First-principles data

Rh5 Ti1 Zn2 in I4/mmm was studied in r2SCAN, where its absorption of a small sphere in water (400 to 700 nm) equals 8.1 μm²/μm³ and its absorption of a small sphere in water (700 to 1350 nm) equals 2.9 μm²/μm³. Within r²SCAN+rVV10, Ba1 Cu1 in R$\bar{3}$m is found to have an absorption of a small sphere in water (400 to 700 nm) of 36 μm²/μm³ and an absorption of a small sphere in water (700 to 1350 nm) of 7.2 μm²/μm³. Within r2SCAN, Se2 Sn1 V1 in P$\bar{6}$m2 is found to have an absorption of a small sphere in water (400 to 700 nm) of 17 μm²/μm³ and an absorption of a small sphere in water (700 to 1350 nm) of 6.0 μm²/μm³. Nb1 Ni5 Zn4 in P4/mmm was studied in r2SCAN, where its absorption of a small sphere in water (400 to 700 nm) equals 21 μm²/μm³ and its absorption of a small sphere in water (700 to 1350 nm) equals 4.6 μm²/μm³.